First-principles data

At the r2SCAN on r2SCAN+rVV10 geometries level, an O atom (bonded to Mo; one of 2 alike) of intact adsorbed MoO2Cl2 on Si(100)-(2×1), with one NH2 and one H on each dimer, and every NH2 on the same side of the row (coverage 0.85 per nm²) (remark: at best metastable, as a reacted form is lower) shows a Bader atomic charge q(O) in the electronic ground state of -0.85 e and a spread of the O 1s initial-state shifts across like atoms (highest minus lowest) of 0.25 eV. According to r2SCAN on r2SCAN+rVV10 geometries, a surface O atom (bonded to Hf, and to O of the adsorbate; 0.7 Å above the adsorbate-free surface's top heavy atom) beside reacted O3 (split into O2 (on Hf) and O (on Hf and O)) on clean m-HfO2(001) (0.95 nm⁻² coverage) (remark: the surface is metastable, as it has a lower form; other products may be lower; less sure, as electrons probably drifted into a level that the hole pulls down) has an atoms-in-molecules (AIM) charge on O with the core vacancy present and its charge counted of -0.23 e.